{"compound": "clean (110) surface of tungsten", "system": "reaction [C6H5N]H* + Ta(NMe2)5 → [C6H5N]Ta(NMe2)4* + HNMe2 (Ta(NMe2)5 = pentakis(dimethylamido)tantalum) at a full inhibitor layer of aniline (bound by aniline → C6H6N* + ½ H2; 2.7 per nm²), surface cell area 1.48 nm²", "method": "r2SCAN+rVV10", "reacting H-N distance at the transition state (shorter of two) [Å]": 1.26, "reacting H-N distance at the transition state (longer of two) [Å]": 1.34, "reacting Ta-N distance at the transition state (shorter of two) [Å]": 2.20, "reacting Ta-N distance at the transition state (longer of two) [Å]": 2.35}
{"compound": "amorphous TiO2 surface with an OH density of 4.1 nm⁻²", "system": "reaction O-[C3H9Si]* + TiCl4 → O-TiCl3* + [C3H9Si]Cl at a full inhibitor layer of (dimethylamino)trimethylsilane (bound by SiMe3(NMe2) + H* → SiC3H9* + C2H7N; 3.4 per nm²), less one molecule per cell,, 10 Pa gas pressure, 1.46 nm² cell", "method": "transition-state theory on optB88-vdW//r2SCAN+rVV10", "remark": "not checked against measurements; one patch of a glass that a learned potential made; with estimated vibrations", "log10 of the rate constant of the reaction from the adsorbed state in s⁻¹ (250 °C)": 1.0}
{"compound": "amorphous MoO3 with 4.1 OH per nm² (a model of molybdenum's native oxide), carrying the product of Mo(MeCp)(CO)2(NO) → Mo(MeCp)(CO)(NO)* + CO", "system": "reaction Mo(MeCp)(CO)(NO)* + H2 → MoH(CO)(NO)* + MeCpH, surface cell area 1.46 nm²", "method": "rev-vdW-DF2//r2SCAN+rVV10", "remark": "not checked against measurements; one patch of a glass that a learned potential made; the precursor's own reaction is doubtful", "reaction energy (from the separated reactants to the adsorbed products) [eV]": 0.59}
{"compound": "SiOCH model surface of methylated a-SiO2 (2.8 Si-CH3/nm², 1.4 OH/nm²)", "system": "reaction O-H* + Co(iPr-amd)2 → O-Co(iPr-amd)* + HiPr-amd (Co(iPr-amd)2 = bis(N,N'-diisopropylacetamidinato)cobalt) at a full inhibitor layer of (dimethylamino)trimethylsilane (bound by SiMe3(NMe2) + H* → SiC3H9* + C2H7N; 0.7 per nm²), surface cell area 1.45 nm²", "method": "r2SCAN+rVV10", "remark": "not checked against measurements; one patch of a glass that a learned potential made; the slab may have a lower form", "reaction energy (from the separated reactants to the separated products) [eV]": 0.39}
{"compound": "clean (110)-oriented NiAl surface", "system": "reaction Ru(dmbd)(CO)3 → Ru(dmbd)(CO)2* + CO* (Ru(dmbd)(CO)3 = tricarbonyl(2,3-dimethylbutadiene)ruthenium), 10 Pa gas pressure, 0.92 nm² cell", "method": "transition-state theory on r2SCAN+rVV10", "remark": "this method missed its lab check on sticking probabilities; a higher saddle may lie on the way", "log10 of the reverse rate constant in s⁻¹ (250 °C)": 4.1}
{"compound": "bare Cu(110)", "system": "MoO2Cl2 adsorbed, 1.08 nm² cell", "method": "r2SCAN+rVV10", "remark": "a structure isn't fully relaxed", "molecular adsorption energy (negative if bound) [eV]": -2.91}
{"compound": "pristine NiSi(010) in the Pnma setting, where b is the smallest lattice parameter", "system": "reaction Hf(NMe2)4 → C8H23HfN4* + H* (by C-H scission; Hf(NMe2)4 = tetrakis(dimethylamido)hafnium) at a full inhibitor layer of aniline (bound by aniline → C6H6N* + H*; 2.7 per nm²), less one molecule per cell,, surface cell area 1.13 nm²", "method": "r2SCAN+rVV10", "remark": "not checked against measurements; an unconfirmed saddle; the slab has a lower form", "transition-state energy (relative to the separated reactants) [eV]": -0.03, "activation barrier (from the adsorbed state) [eV]": 1.13, "shift of the transition-state energy by the inhibitor (inhibited less uninhibited surface, each at its best site) [eV]": 2.40}
{"compound": "amorphous HfO2 surface with an OH density of 6.7 nm⁻²", "system": "reaction [C5H7O2]* + Hf(NO3)4 → NO3* + [C5H7O2]Hf(NO3)3* at a full inhibitor layer of acetylacetone (enol) (bound by Hacac + OH* → C5H7O2* + H2O; 3.3 per nm²), surface cell area 1.19 nm²", "method": "HSE06-D3(BJ)//r2SCAN+rVV10", "remark": "not checked against measurements; one patch of a glass that a learned potential made", "reaction energy (from the separated reactants to the adsorbed products) [eV]": -0.83}
{"compound": "Ru(0001), with a quarter layer of O in hcp hollows (2×2)", "system": "reaction Hf(OtBu)4 → Hf(OtBu)3* + OtBu* (Hf(OtBu)4 = tetrakis(tert-butoxo)hafnium), 1.76 nm² cell, gas at 10 Pa", "method": "transition-state theory on optB88-vdW//r2SCAN+rVV10", "remark": "r2SCAN+rVV10 missed its lab check on sticking probabilities; includes a rearrangement of the surface; the product can fall back, so it assumes a further step that takes 1 s; the saddle covers only part of the step; the saddle may be that of another motion", "log10 of the net rate per site in s⁻¹, ignoring competing reactions (150 °C)": 4.1, "log10 of the net rate per site in s⁻¹, ignoring competing reactions (250 °C)": 4.0, "log10 of the net rate per site in s⁻¹, ignoring competing reactions (350 °C)": 3.4, "log10 of the net rate per site in s⁻¹, ignoring competing reactions (450 °C)": 0.6}
{"compound": "bare WC(0001) with an outermost W layer", "system": "HfCl4 adsorbed on a full inhibitor layer of aniline (bound by aniline → C6H6N* + ½ H2; 3.4 per nm²), less one molecule per cell,, surface cell area 0.88 nm²", "method": "transition-state theory on r2SCAN+rVV10", "remark": "not checked against measurements; the layer has a lower form; with estimated vibrations", "Arrhenius activation energy of molecular desorption (250 °C) [eV]": 1.86, "log10 of the prefactor of molecular desorption in s⁻¹ (250 °C)": 17.5, "log10 of the rate constant of molecular desorption in s⁻¹ (150 °C)": -4.6, "log10 of the rate constant of molecular desorption in s⁻¹ (250 °C)": -0.3, "log10 of the rate constant of molecular desorption in s⁻¹ (350 °C)": 2.5}
{"compound": "wurtzite CoO(0001) with 5.7 bridging OH per nm² (a model of cobalt's native oxide), carrying the product of Ru(dmbd)(CO)3 → Ru(dmbd)(CO)2* + CO", "system": "reaction Ru(dmbd)(CO)2* + H2 → Ru(dmbd)(CO)2(H2) (which leaves the surface), 10 Pa gas pressure, 1.40 nm² cell", "method": "transition-state theory on HSE06-D3(BJ)//r2SCAN+rVV10", "remark": "not checked against measurements; other bonds change too", "log10 of the net rate per site in s⁻¹, ignoring competing reactions (150 °C)": -10.2, "log10 of the net rate per site in s⁻¹, ignoring competing reactions (250 °C)": -7.6, "log10 of the net rate per site in s⁻¹, ignoring competing reactions (350 °C)": -5.8, "log10 of the net rate per site in s⁻¹, ignoring competing reactions (450 °C)": -4.5}
{"compound": "disordered RuO2 adlayer on Ru(0001) with surface OH coverage of 3.8 per nm² (model of native RuOx on Ru)", "system": "reaction O-H* + Hf(NMe2)4 → O-Hf(NMe2)3* + HNMe2 (Hf(NMe2)4 = tetrakis(dimethylamido)hafnium) at a full inhibitor layer of 3-hexyne (bound by hexyne → C6H10*; 0.6 per nm²), surface cell area 1.57 nm²", "method": "rev-vdW-DF2//r2SCAN+rVV10", "remark": "not checked against measurements; an unconfirmed saddle; its electronic state is in doubt; one patch of a glass that a learned potential made", "transition-state energy (relative to the separated reactants) [eV]": -1.99, "activation barrier (from the adsorbed state) [eV]": 0.61, "shift of the transition-state energy by the inhibitor (inhibited less uninhibited surface, each at its best site) [eV]": 0.80}
{"compound": "(2×1)-O/Mo(110) with 1/2 ML of O at 3-fold sites", "system": "MoCl5 adsorbed on a full inhibitor layer of aniline (bound by aniline → C6H6N* + ½ H2; 3.9 per nm²), less one molecule per cell,, surface cell area 1.82 nm²", "method": "transition-state theory on optB88-vdW//r2SCAN+rVV10", "remark": "not checked against measurements; the adsorbed precursor is ionized, so this holds only at about one per cell; with estimated vibrations", "Arrhenius activation energy of molecular desorption (400 °C) [eV]": 1.17, "log10 of the rate constant of molecular desorption in s⁻¹ (250 °C)": 5.5, "log10 of the rate constant of molecular desorption in s⁻¹ (400 °C)": 8.1, "log10 of the rate constant of molecular desorption in s⁻¹ (550 °C)": 9.7}
{"compound": "Si(100)-(2×1) surface with one OH and one H per dimer and all OH groups aligned on one side of the row", "system": "(cyclopentadienyl)tris(dimethylamido)hafnium adsorbed, surface cell area 1.18 nm²", "method": "optB88-vdW//r2SCAN+rVV10", "remark": "not checked against measurements", "molecular adsorption energy (negative if bound) [eV]": -1.14}
{"compound": "clean (0001) surface of cobalt", "system": "reaction C2H5O* + H2O → EtOH + OH* at a full inhibitor layer of ethanol (bound by EtOH → C2H5O* + ½ H2; 5.4 per nm²), 10 Pa gas pressure, 1.47 nm² cell", "method": "transition-state theory on r2SCAN+rVV10", "remark": "this method missed its lab check on layers' densities and losses; includes a rearrangement of the surface; the top comes before the co-reactant splits", "Arrhenius activation energy of the reaction from the adsorbed state (250 °C) [eV]": 0.19, "log10 of the prefactor of the reaction from the adsorbed state in s⁻¹ (250 °C)": 12.8, "log10 of the rate constant of the reaction from the adsorbed state in s⁻¹ (250 °C)": 11.0}
{"compound": "clean (111) surface of iridium", "system": "MoO2Cl2 adsorbed on a full inhibitor layer of (dimethylamino)trimethylsilane (bound by SiMe3(NMe2) → SiC5H14N* + ½ H2; 1.9 per nm²), surface cell area 1.59 nm²", "method": "transition-state theory on optB88-vdW//r2SCAN+rVV10", "remark": "not checked against measurements; with estimated vibrations", "Arrhenius activation energy of molecular desorption (400 °C) [eV]": 0.72, "log10 of the rate constant of molecular desorption in s⁻¹ (250 °C)": 10.9, "log10 of the rate constant of molecular desorption in s⁻¹ (400 °C)": 12.5}